{"formula": "non-crystalline Ga2O3", "case": "Ga atom (bonded to 5 O; 3.77 Å from the defect) at interstitial H (charge +1; as a hydroxyl; nearest metals Ga at 2.3 Å, Ga at 2.6 Å, Ga at 2.7 Å, Ga at 2.7 Å and Ga at 2.9 Å)", "xc": "r2SCAN", "remark": "such values missed their lab check; a learned potential made the glass", "quadrupole interaction constant C_Q of the ⁷¹Ga nucleus [MHz]": -16.7, "asymmetry η_Q of the quadrupole coupling tensor": 0.52}
{"formula": "amorphous 1:4:1 indium-gallium-zinc oxide", "case": "Ga atom (bonded to 5 O; to 6 O without the defect; 2.34 Å from the defect) at an O vacancy holding one H (charge +1; as H on metal; the missing O was bonded to 1 In, 2 Ga and 1 Zn; nearest metals Ga at 1.8 Å, Zn at 2.1 Å, Ga at 2.3 Å, In at 2.4 Å and Ga at 3.5 Å)", "xc": "LAK on r2SCAN geometries", "remark": "such values missed their lab check; a learned potential made the glass", "quadrupole interaction constant C_Q of the ⁷¹Ga nucleus [MHz]": 18.1}
{"formula": "amorphous ternary oxide containing indium and gallium in a mole ratio of 1 to 1", "case": "Ga atom (bonded to 4 O; 2.61 Å from the defect) at interstitial H (charge +1; as a hydroxyl; nearest metals Ga at 2.5 Å, In at 2.6 Å, Ga at 2.6 Å, Ga at 2.7 Å and In at 2.8 Å)", "xc": "LAK on r2SCAN geometries", "remark": "such values missed their lab check; a learned potential made the glass; includes a lasting rearrangement of the glass", "quadrupole interaction constant C_Q of the ⁷¹Ga nucleus [MHz]": 7.3}
{"formula": "amorphous 3:2:1 indium-gallium-zinc oxide", "case": "Ga atom (bonded to 5 O; to 6 O without the defect; 3.68 Å from the defect) at interstitial H (charge -1; as H on metal; nearest metals Ga at 1.7 Å, In at 2.1 Å, In at 2.1 Å, In at 2.9 Å and Ga at 3.2 Å)", "xc": "r2SCAN", "remark": "such values missed their lab check; a learned potential made the glass; usually not the lowest form at this charge", "quadrupole interaction constant C_Q of the ⁷¹Ga nucleus [MHz]": -17.6, "asymmetry η_Q of the quadrupole coupling tensor": 0.78}
{"formula": "amorphous ternary oxide containing gallium and zinc in a mole ratio of 5 to 1", "case": "Ga atom (bonded to 4 O; 3.22 Å from the defect) at an O vacancy (charge 0; the missing O was bonded to 3 Ga; nearest metals Ga at 1.3 Å, Ga at 1.4 Å, Ga at 3.0 Å, Ga at 3.2 Å and Ga at 3.5 Å)", "xc": "LAK on r2SCAN geometries", "remark": "such values missed their lab check; a learned potential made the glass; includes a lasting rearrangement of the glass", "quadrupole interaction constant C_Q of the ⁷¹Ga nucleus [MHz]": 13.0}
{"formula": "amorphous 1:2:1 indium-gallium-zinc oxide", "case": "Ga atom (bonded to 4 O; 3.84 Å from the defect) at an O vacancy holding one H (charge +1; as H on metal; the missing O was bonded to 2 In and 1 Ga; nearest metals Ga at 1.9 Å, In at 2.3 Å, In at 2.3 Å, Zn at 3.0 Å and In at 3.7 Å)", "xc": "HSE06 on r2SCAN geometries", "remark": "such values missed their lab check; a learned potential made the glass", "quadrupole interaction constant C_Q of the ⁷¹Ga nucleus [MHz]": 12.0}
{"formula": "amorphous Ga-Zn oxide (Ga:Zn = 1:1)", "case": "Ga atom (bonded to 5 O; to 4 O without the defect; 3.21 Å from the defect) at interstitial H (charge -1; as H on metal; nearest metals Ga at 1.5 Å, Zn at 2.8 Å, Zn at 2.9 Å, Ga at 3.1 Å and Ga at 3.2 Å)", "xc": "r2SCAN", "remark": "such values missed their lab check; a learned potential made the glass; usually not the lowest form at this charge", "quadrupole interaction constant C_Q of the ⁷¹Ga nucleus [MHz]": -15.6, "asymmetry η_Q of the quadrupole coupling tensor": 0.72}
{"formula": "amorphous ternary oxide containing indium and gallium in a mole ratio of 2 to 1", "case": "Ga atom (neighbours O at 1.80, 1.84, 1.87 and 1.94 Å; nearest metal Ga at 2.80 Å; 3.7 Å from the defect) at interstitial H (charge +1; as a hydroxyl; nearest metals Ga at 2.5 Å, In at 2.7 Å, In at 2.8 Å, Ga at 3.1 Å and In at 3.1 Å)", "xc": "r2SCAN", "remark": "such values missed their lab check; a learned potential made the glass; includes a lasting rearrangement of the glass", "quadrupole interaction constant C_Q of the ⁷¹Ga nucleus [MHz]": 17.8, "asymmetry η_Q of the quadrupole coupling tensor": 0.76}
{"formula": "amorphous ternary oxide containing indium and gallium in a mole ratio of 1 to 2", "case": "Ga atom (bonded to 5 O at 1.82 to 2.00 Å), defect-free quenched configuration #5", "xc": "HSE06 on r2SCAN geometries", "remark": "such values missed their lab check; a learned potential made the glass", "quadrupole interaction constant C_Q of the ⁷¹Ga nucleus [MHz]": -8.2}
{"formula": "amorphous Ga-Zn oxide (Ga:Zn = 1:5)", "case": "Ga atom (bonded to 4 O; 3.69 Å from the defect) at an O vacancy (charge 0; the missing O was bonded to 4 Zn; nearest metals Zn at 1.5 Å, Zn at 1.8 Å, Zn at 1.9 Å, Zn at 2.5 Å and Zn at 3.3 Å)", "xc": "HSE06 on r2SCAN geometries", "remark": "such values missed their lab check; a learned potential made the glass", "quadrupole interaction constant C_Q of the ⁷¹Ga nucleus [MHz]": 13.0}
{"formula": "amorphous ternary oxide containing gallium and zinc in a mole ratio of 2 to 1", "case": "Ga atom (bonded to 4 O at 1.82 to 1.86 Å) (the 4th highest in coupling of 4 such), defect-free quenched configuration #8", "xc": "HSE06 on r2SCAN geometries", "remark": "such values missed their lab check; a learned potential made the glass", "quadrupole interaction constant C_Q of the ⁷¹Ga nucleus [MHz]": -15.4}
{"formula": "amorphous In-Ga-Zn oxide (In:Ga:Zn = 2:1:2)", "case": "Ga atom (bonded to 4 O; 2.93 Å from the defect) at an O vacancy holding two H (charge +2; as one H on metal and a hydroxyl; the missing O was bonded to 1 In, 1 Ga and 1 Zn; nearest metals Ga at 1.7 Å, In at 2.3 Å, Zn at 2.4 Å, In at 3.3 Å and Zn at 3.4 Å)", "xc": "HSE06 on r2SCAN geometries", "remark": "such values missed their lab check; a learned potential made the glass; the sign means little, as η is near 1", "quadrupole interaction constant C_Q of the ⁷¹Ga nucleus [MHz]": 12.7}
{"formula": "amorphous 1:1:2 indium-gallium-zinc oxide", "case": "Ga atom (bonded to 4 O at 1.82 to 1.86 Å) (the 2nd highest in coupling of 3 such), defect-free quenched configuration #7", "xc": "HSE06 on r2SCAN geometries", "remark": "such values missed their lab check; a learned potential made the glass", "quadrupole interaction constant C_Q of the ⁷¹Ga nucleus [MHz]": -10.3}
{"formula": "amorphous In-Ga-Zn oxide (In:Ga:Zn = 2:3:1)", "case": "Ga atom (bonded to 5 O; 2.55 Å from the defect) at interstitial H (charge -1; as a hydroxyl; nearest metals Ga at 2.6 Å, Ga at 2.6 Å, Ga at 2.8 Å, Ga at 3.4 Å and Zn at 3.4 Å)", "xc": "r2SCAN", "remark": "such values missed their lab check; a learned potential made the glass; it may ionize in a larger cell; metals trap two of the electrons, and in HSE06 such forms are almost never as stable as charge +1", "quadrupole interaction constant C_Q of the ⁷¹Ga nucleus [MHz]": 8.0, "asymmetry η_Q of the quadrupole coupling tensor": 0.88}
{"formula": "amorphous ternary oxide containing indium and gallium in a mole ratio of 1 to 5", "case": "Ga atom (bonded to 4 O at 1.80 to 1.85 Å), defect-free quenched configuration #4", "xc": "HSE06 on r2SCAN geometries", "remark": "such values missed their lab check; a learned potential made the glass", "quadrupole interaction constant C_Q of the ⁷¹Ga nucleus [MHz]": 5.4}
{"formula": "amorphous In-Ga-Zn oxide (In:Ga:Zn = 10:1:1)", "case": "Ga atom (bonded to 4 O; 2.89 Å from the defect) at an O vacancy holding two H (charge 0; as two H on metals; the missing O was bonded to 2 In and 1 Ga; nearest metals In at 1.8 Å, In at 2.1 Å, Ga at 2.9 Å, In at 3.2 Å and In at 3.5 Å)", "xc": "LAK on r2SCAN geometries", "remark": "such values missed their lab check; a learned potential made the glass", "quadrupole interaction constant C_Q of the ⁷¹Ga nucleus [MHz]": 21.3}